First-principles data

| Crystal | Space group | Case | Functional | Remark | Result |
|---|---|---|---|---|---|
| AgPb<sub>2</sub>ClBr<sub>4</sub> | C2/m, No. 12 | Sn<sub>Pb</sub>, 1/6 substitution | r2SCAN | - | substitution energy E<sub>sub</sub> 0.78 eV |
| In<sub>2</sub>AlAs<sub>3</sub> (1 0 0) | C2, No. 5 | slab thickness = 6.3 Å | r2SCAN | - | E<sub>surf</sub> 0.72 J m⁻² |
| Pd<sub>3</sub>Ag<sub>5</sub> | Cmmm, No. 65 | V<sub>Pd</sub><sup>0</sup> (next to 10 Ag and 2 Pd), simulation box of 32 atoms | EV93 | - | DOS near E<sub>F</sub> (about ±0.4 eV) 0.365 states/eV per atom |
| Mo<sub>2</sub>PtC (10-10) | P-3m1, No. 164 | slab thickness = 10.0 Å | HSE12s | doubtful: it includes the strain energy of another functional's geometry | E<sub>surf</sub> 2.22 J m⁻² |